Calculated properties

Task: estimate the ωB97X-D3(BJ) result for the gas-phase ligand exchange Hf(CH3O)4 + GeH4 → HfH(CH3O)3 + GeH3OCH3.
Answer: reaction entropy at 298 K and 1 bar 28.4 J/(mol K) and zero-point contribution to the reaction enthalpy 2.0 kJ/mol

Q: What does HSE06 ΔSCF on r2SCAN+rVV10 geometries give for an In atom (in C2H6In; bonded to 2 C, and to 2 O of the surface) of the adsorbed product of the step O-H* + InMe3 → O-InMe2* + CH4 on amorphous Al2O3 with 7.2 OH per nm² (coverage 0.90 per nm²) (remark: its lab check passed, but had no case like this; one small patch, and a learned potential made the glass; the surface is metastable, as it has a lower form; its calibration, in a metal, may not carry over; the product may have lower forms)?
A: The core-level In 3d5/2 binding energy (from the vacuum level of the adsorbate-free surface, calibrated to one measured line) is 450.24 eV.

Q: What does rev-vdW-DF2 give for the band of the symmetric N-C stretch of CH3 bonded to N (one mode per cell) at the reacting site after the step O-Hf(C5H5)(NMe2)2* → O-HfH(C5H5)(NMe2)* + MeN=CH2 (earlier: HfCp(NMe2)3 binds at O-H and loses NMe2 as HNMe2) on α-cristobalite SiO2(101) surface with 4.9 single silanol groups per nm² (computational cell 1.6 nm² in area) (remark: the product may have lower forms)?
A: The mean length of the stretching bonds is 1.460 Å.

Q: What does r2SCAN+rVV10 with HSE06 band edges give for Zn on the Al site in cubic Al4Sb3As [P-43m, cubic] (chemically ordered alloy) (remark: spin-orbit coupling matters here, and is left out; may be too deep; only probably shallow; this method missed its lab check)?
A: The transition level above valence band (0/-1) is 0.13 eV and the transition level below conduction band (0/-1) is 1.29 eV.

Task: estimate the HISS result for Mn on the Mg site in MgO (spin-polarized, total moment 4 μB at charge state +1 and 5 μB at charge state 0) (remark: from an extrapolated curve; such barriers missed their lab check, and real ones can be far lower).
Answer: classical capture barrier from the configuration-coordinate curves (hole capture at charge 0) 0.30 eV

Q: What does rev-vdW-DF2 give for H_ad on the Si-terminated NbSi2(10-12) slab already carrying 16.3 F adatoms per nm² (slab area 1.53 × 10⁻¹⁴ cm² per cell) (remark: the surface itself rearranges; an adsorbed state may be short-lived; the layer has a lower arrangement that the search missed; may include a further rebuilding of the surface)?
A: The shortest bond from adsorbate H to surface Nb is 1.89 Å.

Q: What does binary-encounter-Bethe (BEB) theory on G0W0 levels//ωB97X-D3(BJ) give for gaseous AlHPh (name: hydrido(phenyl)aluminium) (remark: not checked against measurements)?
A: The electron energy at the peak of the ionization cross section is 65 eV.

Task: estimate the r2SCAN on HSE06 geometries result for Re on the Ti site in antiferrodistortive SrTiO3 (charge +1, spin 1, about C1 symmetry, nucleus: O with 1 Re at 1.91 Å, 1 Ti at 2.07 Å and 2 Sr at 2.71 to 2.72 Å, 1.91 Å from the atom with the most spin, mean of 2 alike) (remark: some of the distortion may be the host's own; in a test radical the isotropic part was over 25% off the all-electron value).
Answer: isotropic ¹⁷O hyperfine coupling a -4.05 MHz and axial ¹⁷O hyperfine coupling b (A∥ = a + 2b) -6.16 MHz

Task: estimate the LAK on r2SCAN geometries result for an O atom (neighbours Ga at 1.93 Å (which has 5 O), In at 2.13 Å (5 O), In at 2.14 Å (5 O); 2.8 Å from the defect) at an O vacancy (charge 0; the missing O was bonded to 2 In and 1 Ga; nearest metals Ga at 1.7 Å, In at 1.9 Å, In at 2.4 Å, In at 3.0 Å and Ga at 3.1 Å) in amorphous In-Ga oxide (In:Ga = 2:1) (remark: such values missed their lab check; a learned potential made the glass).
Answer: quadrupole coupling C_Q of ¹⁷O 3.91 MHz and field-gradient asymmetry η 0.25

Task: estimate the r2SCAN on r2SCAN+rVV10 geometries result for the reaction Si-O + HCl → Si-Cl + H-O of one molecule with one Si-O bond in non-crystalline La2Si2O7 (attack on Si with 4 O ligands, at one bond of length 1.61 Å selected for a low TS, leaving O attached to 1 Si and 2 La at 99° and 109° relative to the bond) (remark: the same calculation in r2SCAN+rVV10 missed its lab check on reaction energies; a learned potential made the glass; other bonds change too; the search is unsure in glasses with a metal; the molecule falls apart with no barrier; the attacked bond doesn't fully break; includes a lasting rearrangement of the glass).
Answer: reaction energy (from the free gas and the empty glass, negative if favourable) 0.39 eV

Q: What does DD-PBE0 on r2SCAN geometries give for an extra Ni atom in H-free amorphous silicon oxycarbide with 9% C (q = +1 e, averaged over the simulation cells) (remark: not checked against measurements; the glass is a bond-switching model)?
A: The barrier to migrate 10 Å from its lowest site is 1.23 eV.

Q: What does PBEsol (partly with r2SCAN force constants) + T-matrix and Boltzmann transport give for Mg on the Zn site in rhombohedral ZnInGaO4 [R3m, rhombohedral] (ordered cell, neutral defect density 1e20 cm⁻³) (remark: the same calculation in r2SCAN missed its lab check; the real, disordered material conducts heat much less well)?
A: The mean phonon-defect scattering rate from the force-constant change alone (0.5 THz) is 0.00030 ns⁻¹, the mean phonon-defect scattering rate from the force-constant change alone (1 THz) is 0.0060 ns⁻¹ and the mean phonon-defect scattering rate from the force-constant change alone (1.5 THz) is 0.049 ns⁻¹.

Q: What does B3LYP-D4/C-PCM give for the first intermediate in the aqueous cleavage of the Ge-Ge bond of GeH2(OH)-GeH3 (a cluster model of germanium) by NH2O⁻ (3 further explicit waters, etchant at 1 mol/L, associative path; at this point: adduct)?
A: The Ge-Ge distance (bond to the leaving group) is 2.440 Å.

Task: estimate the transition-state theory on r2SCAN+rVV10 result for the reaction N-H* + WF6 → N-WF5* + HF (first ligand exchange) on β-Si3N4(10-10) functionalized with 4.5 NH2 and 4.5 NH per square nanometer (simulation box cross-sectional area: 1.32 nm2) (remark: this method missed its lab check on barriers; other bonds change too).
Answer: log10 of the rate of crossing the barrier in s⁻¹ (from the gas at 1 Torr, per free site, 300 °C) 3.7, log10 of the rate of crossing the barrier in s⁻¹ (from the gas at 1 Torr, per free site, 400 °C) 3.2, log10 of the rate constant of crossing the barrier in s⁻¹ (from the adsorbed state, 100 °C) 1.8, log10 of the rate constant of crossing the barrier in s⁻¹ (from the adsorbed state, 200 °C) 4.3, log10 of the rate constant of crossing the barrier in s⁻¹ (from the adsorbed state, 300 °C) 5.8 and log10 of the rate constant of crossing the barrier in s⁻¹ (from the adsorbed state, 400 °C) 7.0

Q: What does RPBE//rev-vdW-DF2 give for the reaction Zr(CH3NCH2)* → Zr* + CH3NCH2* on Al-terminated D023-ZrAl3(110)?
A: The activation barrier from the adsorbed reactant is 1.11 eV.

Task: estimate the r2SCAN molecular dynamics result for one impact of a neutral 25 eV He atom on initially bare Si(100), with buckled dimers (p(2×2)), after adding 13.5 F per nm² (incident along the normal, on a line that passes 0.72 Å from F 1.0 Å above the top and 1.81 Å from Si 0.2 Å below the top, slab at 0 K, depths below the host's highest atom, negative above it) (remark: one trajectory, not a mean).
Answer: gain in potential energy (at 12.9 fs) 5.00 eV, gain in potential energy (at 15.1 fs) 6.48 eV, gain in potential energy (at 24 fs) 15.29 eV, gain in potential energy (at 25.1 fs) 14.05 eV, gain in potential energy (at 43.9 fs) 10.37 eV and gain in potential energy (at 58.9 fs) 10.92 eV

Task: estimate the HSE result for Si on the Hf site adjacent to C on the O site in HfZrO4 [Pc, monoclinic] (polar orthorhombic phase, Hf and Zr in alternate (001) planes, charge +1, spin 1/2, on the O site with 2 Hf and 1 Zr at a mean 2.11 Å, about C1 symmetry, nucleus: O with 1 C at 1.44 Å, 1 Hf at 2.13 Å and 2 Zr at 2.26 to 2.87 Å, 1.44 Å from the atom with the most spin).
Answer: isotropic ¹⁷O hyperfine coupling a -6.79 MHz, axial ¹⁷O hyperfine coupling b (A∥ = a + 2b) -13.2 MHz, quadrupole coupling eQVzz/h of ¹⁷O -7.69 MHz, field-gradient asymmetry η 0.69, net spin on the atom (in its Voronoi cell) 0.076 electrons and net s spin on the atom (in its PAW sphere) 0.001 electrons

Q: What does r2SCAN on r2SCAN+rVV10 geometries give for the reaction Ge-O + CH3OH → Ge-OCH3 + H-O of one molecule with one Ge-O bond in amorphous GeO2 (at one 1.77 Å bond picked for a low product, with the attacked Ge bonded to 4 O, and the leaving O to 2 Ge at an angle of 111° to the bond) (remark: barely checked against measurements; a learned potential made the glass; other bonds change too; probably about 0.2 eV too low, to judge by coupled cluster on molecules; the attacked bond doesn't fully break)?
A: The transition-state energy (relative to the free gas and the empty glass) is 0.23 eV and the activation barrier (from the molecule's lowest state beside the bond) is 0.94 eV.

Q: What does LAK give for TiN(001)/a-Ta2O5/TiN(001) stack with 5.2 excess O nm⁻² and an interstitial H (at a depth of 3.3 Å into the electrode from interface 1, 8.6×10¹³ cm⁻²) (remark: one site in one model; only its sign was checked against measurements)?
A: The shift of the electron barrier (positive if the effective work function rises) is 0.01 eV.

Q: What does PBEsol ΔSCF on r2SCAN+rVV10 geometries give for a surface Ti atom (bonded to H and 9 Ti, and to O of the adsorbate; 0.1 Å above the adsorbate-free surface's top heavy atom; one of 2 alike) beside reacted iPrOH (split into C3H7O (on Ti) and H (on Ti)) on bare (0001)-oriented titanium surface (0.84 nm⁻² coverage) (remark: its lab check passed, but had no case like this; other products may be lower)?
A: The core-level Ti 2p3/2 binding energy (from the Fermi level, calibrated to one measured line) is 453.92 eV and the core-level Ti 2p3/2 binding-energy shift (relative to the substrate's own line) is 0.19 eV.

Q: What does B2GP-PLYP-D3(BJ)//ωB97X-D3(BJ) give for the gas-phase dissociative ionization e⁻ + V(O)Et3 → VEt3⁺ (rearranged) + O + 2 e⁻ (remark: not checked against measurements; spin-contaminated)?
A: The thermochemical threshold energy at 0 K is 13.41 eV.

Task: estimate the DD-PBE0 on HSE06 geometries result for Ti on Al's site next to interstitial H in wurtzite AlN [P63mc] (charge -2, spin 1, about Cs symmetry, nucleus: H with 1 Ti at 1.76 Å and 2 Al at 1.78 Å, part of the defect, 1.76 Å from the atom with the most spin).
Answer: isotropic ¹H hyperfine coupling a -17.2 MHz, axial ¹H hyperfine coupling b (A∥ = a + 2b) 9.32 MHz and net spin on the atom (in its Voronoi cell) 0.102 electrons

Q: What does RPBE+D4 give for Ru diffusion along the coincidence interface of Cu(111) with two sheets of graphene (commensurate 12:13 surface cells, θ = 16.1°, ε(graphene) = -1.5%, -1.5%) (remark: the same calculation in r2SCAN missed its lab check; an idealized interface; its electronic state is unsure; its dispersion energy is unsure)?
A: The activation energy in the easiest direction minus the bulk's is -0.61 eV and the activation energy in the easiest direction minus the bulk's, plus the segregation energy is -0.49 eV.

Task: estimate the r²SCAN result for Hf on Ga's site next to Mg on Ga's site in β-Ga2O3 [C2/m] (charge 0, on the Ga site with 6 O at 1.94 to 2.07 Å) (remark: such values missed their lab check).
Answer: initial-state O 1s binding-energy shift from the perfect crystal (one atom 1.3 Å from the defect's centre) -0.14 eV, initial-state O 1s binding-energy shift from the perfect crystal (one atom 1.5 Å from the defect's centre) -0.20 eV, initial-state O 1s binding-energy shift from the perfect crystal (one atom 2.4 Å from the defect's centre) -0.61 eV, initial-state O 1s binding-energy shift from the perfect crystal (one atom 2.5 Å from the defect's centre) -0.45 eV, initial-state O 1s binding-energy shift from the perfect crystal (one atom 2.6 Å from the defect's centre, the lower in value of 2 sorts there) 0.03 eV and initial-state O 1s binding-energy shift from the perfect crystal (one atom 2.6 Å from the defect's centre, the higher in value of 2 sorts there) 0.27 eV

Q: What does ωB97M-V/C-PCM//B3LYP-D4 give for the conversion of [SiF3(SiH2BH3)]⁻ and CH3C(O)OOH to [SiF3(OSiH2BH3)]⁻ and CH3COOH in water (1 M undissociated species in pure water, implicit solvent only) (remark: checked against only a few measurements)?
A: The Gibbs energy of reaction at 25 °C is -527.4 kJ/mol.

Q: What does HISS + one-dimensional multiphonon theory with HSE06 coupling give for C on La's site in hexagonal La2O3 [P-3m1] (net spin 2 μB at charge -3 and 1 μB at charge -4) (remark: the same atoms are lower as another defect; such values missed their lab check badly, and real capture can be far faster)?
A: The direct multiphonon capture cross-section at 300 K (electron capture at charge -3) is 5.2e-19 cm².

Q: What does rev-vdW-DF2 give for the dissociation of adsorbed CH3OH into CH2OH* and H* on Ru(10-15) bearing 2.2 trimethylenemethane per nm² (1.35 nm² cell, tmm: trimethylenemethane) (remark: this method missed its lab check on clean surfaces' barriers; the layer has a lower arrangement that the search missed; the barrier may be far too high, as the path may not begin at the reactant's lowest pose; counts from the reactant's rearranged layer; the top may be too high, as its layer is in a higher form than the reactant's; the search may have missed a lower arrangement of the layer)?
A: The energy of the transition state less that on the clean surface, both relative to the gas is 0.44 eV.

Q: What does r²SCAN give for an O atom (bonded to 1 In and 3 Zn; 3.34 Å from the defect) at an O vacancy holding two H (charge +2; as one H on metal and a hydroxyl; the missing O was bonded to 3 In and 1 Zn; nearest metals Zn at 1.9 Å, In at 2.1 Å, In at 2.2 Å, Ga at 3.7 Å and In at 3.8 Å) in amorphous oxide with a metal composition of In:Ga:Zn = 2:1:2 (remark: such values missed their lab check; a learned potential made the glass)?
A: The quadrupole coupling C_Q of ¹⁷O is 2.76 MHz and the field-gradient asymmetry η is 0.80.

Q: What does PW6B95-D3(BJ)//ωB97X-D3(BJ) give for the product complex of the gas-phase ligand exchange WOF4 + Al(N(CH3)2)3 → WO(N(CH3)2)F3 + Al(N(CH3)2)2F (singlet) (remark: not checked against measurements)?
A: The enthalpy at 298 K relative to the separated reactants is -224.2 kJ/mol.

Q: What does GGA-PBEsol give for the band of the wag of SH2 bonded to Zn (mixed with the rock of SH2 bonded to Zn; the higher in wavenumber of 2 such; one mode per cell) at the reacting site before the step S-H* + HfCl4 → S-HfCl3* + HCl on ZB ZnS(110) at a coverage of 1 H2S per top-layer Zn (2/3 as H2S*, 1/3 as SH* + H*) (computational cell 1.2 nm² in area)?
A: The harmonic wavenumber is 647 cm-1.

Task: estimate the r²SCAN result for an O atom (bonded to 1 In and 2 Ga at 1.82 to 2.17 Å) in amorphous oxide with a metal composition of In:Ga:Zn = 1:4:1 (quenched, defect-free, sample ID 3) (remark: such values missed their lab check; a learned potential made the glass).
Answer: quadrupole coupling C_Q of ¹⁷O 4.34 MHz and field-gradient asymmetry η 0.48

Q: What does HSE give for C on O's site in a stack of amorphous ZrO2 between TiN(001) electrodes with 5.2 more O per nm² (1.0 Å from the electrode's outer plane at interface 1, at a site bonded to 1 Ti + 2 Zr, 8.6×10¹³ per cm²) (remark: one site in one model; the defect moves or rebonds away from this site; includes another atom's leaving its site)?
A: The number of Bader electrons that the electrode gains from the defect is 0.21 and the Bader charge of the C atom is -0.60 e.